Simulation summary

According to r²SCAN+rVV10, VTe$_4$ (#124) has a nearest neighbours (V–Te) of 2.85 Å.
According to DFT-r2SCAN, Gd$_3$BiO$_3$ (#12) has a magnetic moment of 0.00 μB/atom.